DFT results

## intermetallic NbIrGa [P6̄2m]
PET-OMat-S (machine-learned potential) results
lowest optical phonon at the zone centre (negative if imaginary): 80.68 cm⁻¹

## beryllium zinc cadmium sulfide (Be₂ZnCdS₄) [Pm]
optPBE-vdW results
mean electron mass: 0.29 m_e

## MgZr2Zn [P4/mmm]
DFT (PBEsol) results
remark: doubtful
mean Fermi velocity: 3.615 10⁵ m/s

## As₄Se₄I₃Br [Cm]
r2SCAN+D3(BJ) results
hole mass (harmonic mean over directions): 1.067 m_e
highest zone-centre vibration of the computed cell: 252.0 cm⁻¹
energy of mixing from AsSeBr and AsSeI in the P21/m structure: 1.539 meV/atom